Simulation summary

[HSE] Ag2SnSbSe4 (P2/m, no. 10): computed band gap E_g = 0.0 eV
[PET-OMAD-S (machine-learned potential)] LaLiGa (P6_3/mmc, no. 194): G_VRH = 17.37 GPa, VRH-averaged elastic modulus E = 45.80 GPa, c11 = 82.25 GPa, c12 = 31.79 GPa, c13 = 25.33 GPa, c33 = 57.23 GPa
[GGA-PBEsol] TiFe4Al8 (I4/mmm), at 5 GPa: transverse sound velocity v_t of the polycrystalline aggregate = 4.607 km/s, Debye temperature derived from elastic moduli = 645.9 K
[DFT-LDA] NbSn4 (I-42m): N(E) within ~0.4 eV of E_F = 0.513 states/eV per atom
[PET-OMat-S (machine-learned potential)] Pt5AuP (P4/mmm, no. 123): minimum optical phonon frequency ω_min at the Γ point (imaginary modes negative) = 41.98 cm^-1
[r²SCAN] GeS2 (P42/nmc), at 1 GPa: conduction-band effective mass = 0.24 m₀
[GGA-PBEsol] Ag2CoSiTe4 (I-42m, no. 121), biaxial ε_∥ = +1.6%, (001) plane: total magnetic moment per atom = 0.2 Bohr magnetons per atom
[r²SCAN] MgZnSnAl2 (I4mm): crystallographic density D_x = 4.259 g/cm³, mean nearest-neighbour (NN) spacing = 2.651 angstrom, unit-cell edge length a = 4.184 angstrom, length of lattice vector c = 11.69 angstrom, average distance from the Sn site to its 5 nearest neighbors = 2.748 angstrom
[GGA-PBEsol] MgMn2SiO6 (R3, no. 146) (remark: not the ground state): total magnetic moment per atom = 0.8 Bohr magnetons per atom
[RPA@r2SCAN] Ta4ZnGaC2 (P-6m2): E_form = -0.5 eV atom⁻¹
[r²SCAN] RbTlP (C2/m): volume per atom = 30 A^3/atom
[HSE] Pb4Cd2Se5Te (P-3m1, no. 164): volume per atom = 28 A^3/atom
[PBEsol+DMFT] MoIr2Co (Cmcm, no. 63), biaxial ε_∥ = +0.75%, (001) plane: largest local d moment surviving at long times in the paramagnet = 0.313 μB, maximum equal-time d-shell moment = 1.760 μB, quasi-particle mass in units of the bare band mass = 1.259
[DFT-LDA] CuOI (Pna21): E_form = -0.6 eV atom⁻¹
[r²SCAN] CmSe2 (P4/nmm, no. 129): E_form = -1.7 eV atom⁻¹
[PET-MAD-S 1.6 (machine-learned potential)] K2TeCl4Br2 (I4/mmm, no. 139): volume per atom = 31 A^3/atom
[mBJ] InSiO3 (P-31m, no. 162), -2% [1-100] uniaxial strain: computed lowest direct bandgap = 4.388 eV
[HSE12] TiS (P-6m2): computed band gap E_g = 0.0 eV
[WC] KAsZr2O6 (Amm2, no. 38), external pressure of 6 GPa: direction-averaged hole mass m_h (harmonic mean) = 1.786 m₀
[LMBJ] C4H8N3O4P (P1, no. 1), external pressure of 3 GPa (remark: doubtful): direction-averaged hole mass m_h (harmonic mean) = 4.499 m₀
[HSE] LaLuTa2N4O2 (Fmm2, no. 42): threshold energy for strong absorption (10 per micrometer) = 2.500 eV, reflectance (589 nm) = 28.59 %, index of refraction at 589 nm = 3.299, extinction coefficient κ (λ = 589 nm) = 0.004, index of refraction at 193 nm = 2.129, extinction coefficient κ (λ = 193 nm) = 1.488
[GGA-PBEsol] Cr3Al4 (I4/mmm, no. 139), biaxial ε_∥ = -0.8%, (001) plane: unit-cell edge length a = 2.967 angstrom, length of lattice vector c = 20.88 angstrom, crystallographic density D_x = 4.768 g/cm³, mean nearest-neighbour (NN) spacing = 2.510 angstrom, minimum distance from Cr to its nearest neighbors = 2.418 angstrom, longest Cr bond length in the first coordination shell = 2.653 angstrom
[GGA-PBEsol] RuPtCoAl3 (P4mm, no. 99), biaxial ε_∥ = -3%, (001) plane: unit-cell edge length a = 2.898 angstrom, length of lattice vector c = 8.930 angstrom, crystallographic density D_x = 9.657 g/cm³, mean nearest-neighbour (NN) spacing = 2.492 angstrom, minimum distance from Co to its nearest neighbors = 2.427 angstrom, longest Co bond length in the first coordination shell = 2.924 angstrom
[SevenNet-0 (machine-learned potential)] AlGaIn6N6As2 (Cm, no. 8): volume per atom = 17 A^3/atom